LAK on r²SCAN geometries predicts that beryllium-doped GaAlAs2 (P-4m2) with [Be_Ga] = 1.4×10²¹ cm⁻³ (12.5% of that sublattice) (chemically ordered alloy, periodic neutral impurities, r2SCAN lattice of the undoped host, spin-orbit coupling neglected) (remark: not checked against measurements) has a VBM energy of the doped crystal relative to the pristine VBM, after alignment at the host cores of 0.107 eV, a valence-band-edge spectral weight after doping of 99 %, a Be share of the VB edge of 1.3 %, a CBM energy of the doped crystal relative to the pristine CBM, after alignment at the host cores of 0.165 eV, an unfolded spectral weight of the conduction band minimum of 96 % and a percentage contribution of beryllium to the conduction band minimum (CBM) of 2.0 %.

r²SCAN predicts that rutile GeO2 (P42/mnm) with Zr at 4.17% of the Ge positions and a dopant density of 1.5 × 10²¹ /cm³ (regularly spaced neutral dopants, constrained to the pristine r2SCAN cell, no SO coupling) (remark: not checked against measurements) has a VBM energy of the doped crystal relative to the pristine VBM, after alignment at the host cores of -0.009 eV, a valence-band-edge spectral weight after doping of 99 %, a Zr share of the VB edge of 0.1 %, a CBM energy of the doped crystal relative to the pristine CBM, after alignment at the host cores of 0.229 eV, an unfolded spectral weight of the conduction band minimum of 92 % and a percentage contribution of zirconium to the conduction band minimum (CBM) of 0.4 %.

r²SCAN gives InAs (F-43m) with Ca on 3.12% of the In sites (5.6×10²⁰ cm⁻³) (periodic array of neutral dopants, at the undoped r2SCAN+rVV10 lattice, no spin-orbit coupling) (remark: not checked against measurements) a VBM energy of the doped crystal relative to the pristine VBM, after alignment at the host cores of 0.016 eV, a valence-band-edge spectral weight after doping of 97 %, a Ca share of the VB edge of 1.7 %, a CBM energy of the doped crystal relative to the pristine CBM, after alignment at the host cores of 0.122 eV, an unfolded spectral weight of the conduction band minimum of 92 % and a percentage contribution of calcium to the conduction band minimum (CBM) of 0.2 %.

LAK on r²SCAN geometries gives α-Ga2O3 (R-3c) containing 2.6×10²¹ cm⁻³ substitutional F on O sites (4.17% site fraction) (regularly spaced neutral dopants, constrained to the pristine r2SCAN cell, no SO coupling) (remark: not checked against measurements) a VBM energy of the doped crystal relative to the pristine VBM, after alignment at the host cores of -0.076 eV, a valence-band-edge spectral weight after doping of 91 %, a F share of the VB edge of 0.2 %, a CBM energy of the doped crystal relative to the pristine CBM, after alignment at the host cores of -0.206 eV, an unfolded spectral weight of the conduction band minimum of 99 % and a percentage contribution of fluorine to the conduction band minimum (CBM) of 1.0 %.

r²SCAN gives Zn2SnO4 (P4122) containing 7.7×10²⁰ cm⁻³ substitutional Al on Zn sites (3.12% site fraction) (neutral dopants periodically arranged on sites with 6-fold oxygen coordination, undoped lattice constants from r2SCAN, SOC omitted) (remark: not checked against measurements) a VBM energy of the doped crystal relative to the pristine VBM, after alignment at the host cores of -0.017 eV, a valence-band-edge spectral weight after doping of 90 %, an Al share of the VB edge of 0.0 %, a CBM energy of the doped crystal relative to the pristine CBM, after alignment at the host cores of -0.048 eV, an unfolded spectral weight of the conduction band minimum of 100 % and a percentage contribution of aluminum to the conduction band minimum (CBM) of 0.5 %.

TASK on r²SCAN+rVV10 geometries gives 2H-stacked MoS2 (P63/mmc) in which chlorine substitutes for 1% of the sulfur atoms (impurity density 3.7×10²⁰ cm⁻³) (bulk van der Waals crystal, ordered neutral dopants, lattice fixed at undoped-host r2SCAN+rVV10 values, m (Cs) site, without spin-orbit coupling) (remark: not checked against measurements; another form is close in energy, and other methods may prefer it) a VBM energy of the doped crystal relative to the pristine VBM, after alignment at the host cores of -0.008 eV, a valence-band-edge spectral weight after doping of 99 %, a Cl share of the VB edge of 0.1 % and a valence band edge spin splitting (minority minus majority) of 0.012 eV.

HSE06 on r²SCAN geometries gives GaP (space group F-43m) doped with Be to 1.5×10²¹ cm⁻³ (6.25% substitution of Ga) (regularly spaced neutral dopants, constrained to the pristine r2SCAN cell, no SO coupling) (remark: not checked against measurements) a VBM energy of the doped crystal relative to the pristine VBM, after alignment at the host cores of 0.125 eV, a valence-band-edge spectral weight after doping of 99 %, a Be share of the VB edge of 1.1 %, a CBM energy of the doped crystal relative to the pristine CBM, after alignment at the host cores of 0.096 eV, an unfolded spectral weight of the conduction band minimum of 99 % and a percentage contribution of beryllium to the conduction band minimum (CBM) of 1.4 %.

LAK on r²SCAN geometries gives Mo-substituted In2O3 (Ia-3, 1.56% of In atoms replaced, dopant density 4.8×10²⁰ cm⁻³) (charge-neutral periodic doping, site bonded to 6 oxygen atoms, cell fixed to the undoped r2SCAN lattice, dopant site symmetry -3, no spin-orbit interaction) (remark: not checked against measurements; another form is close in energy, and other methods may prefer it; dopant states pin the Fermi level, so the carrier count is an estimate) a VBM energy of the doped crystal relative to the pristine VBM, after alignment at the host cores of -0.014 eV, a valence-band-edge spectral weight after doping of 96 %, a Mo share of the VB edge of 0.1 %, a valence band edge spin splitting (minority minus majority) of 0.007 eV, a CBM energy of the doped crystal relative to the pristine CBM, after alignment at the host cores of 0.027 eV and an unfolded spectral weight of the conduction band minimum of 89 %.

r²SCAN predicts that Zn2SnO4 (P4122) containing 7.7×10²⁰ cm⁻³ substitutional Mo on Zn sites (3.12% site fraction) (neutral dopants periodically arranged on sites with 6-fold oxygen coordination, undoped lattice constants from r2SCAN, SOC omitted) (remark: not checked against measurements) has a VBM energy of the doped crystal relative to the pristine VBM, after alignment at the host cores of -0.026 eV, a valence-band-edge spectral weight after doping of 89 %, a Mo share of the VB edge of 0.1 %, a valence band edge spin splitting (minority minus majority) of 0.006 eV, a CBM energy of the doped crystal relative to the pristine CBM, after alignment at the host cores of -0.006 eV and an unfolded spectral weight of the conduction band minimum of 97 %.

r²SCAN gives bulk AlSb (F-43m) in which 1.56% of the antimony sites are occupied by silicon (impurity density 2.7×10²⁰ cm⁻³) (periodically repeated neutral impurity, at the pure host's r2SCAN+rVV10 lattice constants, SOC not included) (remark: not checked against measurements) a VBM energy of the doped crystal relative to the pristine VBM, after alignment at the host cores of 0.039 eV, a valence-band-edge spectral weight after doping of 99 %, a Si share of the VB edge of 1.4 %, a CBM energy of the doped crystal relative to the pristine CBM, after alignment at the host cores of 0.020 eV, an unfolded spectral weight of the conduction band minimum of 100 % and a percentage contribution of silicon to the conduction band minimum (CBM) of 0.3 %.

LAK on r²SCAN geometries predicts that bulk ZnTe (F-43m) in which 3.12% of the tellurium sites are occupied by chlorine (impurity density 5.6×10²⁰ cm⁻³) (periodically repeated neutral impurity, at the pure host's r2SCAN+rVV10 lattice constants, SOC not included) (remark: not checked against measurements; its carriers are neither clearly free nor bound) has a VBM energy of the doped crystal relative to the pristine VBM, after alignment at the host cores of -0.072 eV, a valence-band-edge spectral weight after doping of 95 % and a Cl share of the VB edge of 0.5 %.

r²SCAN predicts that bulk InAs (F-43m) in which 1.56% of the indium sites are occupied by lead (impurity density 2.8×10²⁰ cm⁻³) (periodically repeated neutral impurity, at the pure host's r2SCAN+rVV10 lattice constants, SOC not included) (remark: not checked against measurements; its carriers are neither clearly free nor bound) has a VBM energy of the doped crystal relative to the pristine VBM, after alignment at the host cores of -0.009 eV, a valence-band-edge spectral weight after doping of 100 %, a Pb share of the VB edge of 0.3 %, a CBM energy of the doped crystal relative to the pristine CBM, after alignment at the host cores of -0.083 eV, an unfolded spectral weight of the conduction band minimum of 92 % and a percentage contribution of lead to the conduction band minimum (CBM) of 3.1 %.

LAK on r²SCAN geometries gives nitrogen-doped Si3Ge (P-4m2) containing 3.8×10²⁰ cm⁻³ of substitutional N_Si (1.04% of that sublattice) (ordered alloy, periodic array of neutral dopants, site next to 4 Si, undoped r2SCAN lattice, site symmetry m, no SOC) (remark: not checked against measurements; another form is close in energy, and other methods may prefer it) a VBM energy of the doped crystal relative to the pristine VBM, after alignment at the host cores of -0.008 eV, a valence-band-edge spectral weight after doping of 94 %, a N share of the VB edge of 1.0 %, a valence band edge spin splitting (minority minus majority) of -0.010 eV, a CBM energy of the doped crystal relative to the pristine CBM, after alignment at the host cores of 0.003 eV and an unfolded spectral weight of the conduction band minimum of 97 %.

HSE06 on r²SCAN geometries gives bulk AlP (F-43m) in which 1.56% of the phosphorus sites are occupied by sulfur (impurity density 3.8×10²⁰ cm⁻³) (regularly spaced neutral dopants, constrained to the pristine r2SCAN cell, no SO coupling) (remark: not checked against measurements) a VBM energy of the doped crystal relative to the pristine VBM, after alignment at the host cores of -0.022 eV, a valence-band-edge spectral weight after doping of 97 %, a S share of the VB edge of 0.3 %, a CBM energy of the doped crystal relative to the pristine CBM, after alignment at the host cores of -0.044 eV, an unfolded spectral weight of the conduction band minimum of 99 % and a percentage contribution of sulfur to the conduction band minimum (CBM) of 1.4 %.

LAK on r²SCAN+rVV10 geometries predicts that 2H-stacked MoTe2 (P63/mmc) in which antimony substitutes for 1% of the tellurium atoms (impurity density 2.6×10²⁰ cm⁻³) (bulk layered material, ordered neutral dopants, lattice constants fixed at pristine r2SCAN+rVV10 values, SOC neglected) (remark: not checked against measurements) has a VBM energy of the doped crystal relative to the pristine VBM, after alignment at the host cores of 0.040 eV, a valence-band-edge spectral weight after doping of 92 %, a Sb share of the VB edge of 3.3 %, a valence band edge spin splitting (minority minus majority) of 0.013 eV, a CBM energy of the doped crystal relative to the pristine CBM, after alignment at the host cores of 0.011 eV and an unfolded spectral weight of the conduction band minimum of 99 %.

LAK on r²SCAN geometries gives hexagonal ZnO (P63mc) with V substituting for 6.25% of the Zn atoms (2.6×10²¹ cm⁻³) (regularly spaced neutral dopants, constrained to the pristine r2SCAN cell, no SO coupling) (remark: not checked against measurements) a VBM energy of the doped crystal relative to the pristine VBM, after alignment at the host cores of -0.030 eV, a valence-band-edge spectral weight after doping of 73 %, a V share of the VB edge of 0.2 %, a valence band edge spin splitting (minority minus majority) of 0.004 eV, a CBM energy of the doped crystal relative to the pristine CBM, after alignment at the host cores of 0.016 eV and an unfolded spectral weight of the conduction band minimum of 98 %.

TASK on r²SCAN geometries gives InN (space group P63mc) doped with 2.0×10²¹ cm⁻³ Se (6.25% of the N sublattice) (regularly spaced neutral dopants, constrained to the pristine r2SCAN cell, no SO coupling) (remark: not checked against measurements) a VBM energy of the doped crystal relative to the pristine VBM, after alignment at the host cores of -0.061 eV, a valence-band-edge spectral weight after doping of 93 %, a Se share of the VB edge of 3.0 %, a CBM energy of the doped crystal relative to the pristine CBM, after alignment at the host cores of -0.113 eV, an unfolded spectral weight of the conduction band minimum of 93 % and a percentage contribution of selenium to the conduction band minimum (CBM) of 1.4 %.

LAK on r²SCAN geometries predicts that InGaZnO4 (space group R3m) with 6.25% Sr substitution on the Zn sublattice (7.7×10²⁰ cm⁻³) (periodically doped crystal, Ga and Zn segregated by layer, neutral dopants in a Cs configuration, cell held at the pristine r2SCAN size and shape, no spin-orbit interaction) (remark: not checked against measurements) has a VBM energy of the doped crystal relative to the pristine VBM, after alignment at the host cores of -0.035 eV, a valence-band-edge spectral weight after doping of 90 %, a Sr share of the VB edge of 0.3 %, a CBM energy of the doped crystal relative to the pristine CBM, after alignment at the host cores of 0.050 eV, an unfolded spectral weight of the conduction band minimum of 97 % and a percentage contribution of strontium to the conduction band minimum (CBM) of 0.3 %.